Calculated properties

With r²SCAN+rVV10, we obtain for orthorhombic Nb2Ca3S7 [Cmc21, no. 36] a heat of formation of -1.71 eV per atom.
Calculations on the (103) orthorhombic Bi3Rh surface [Pnma, no. 62] with r²SCAN+rVV10 yield a specific surface energy of 0.49 J m-2.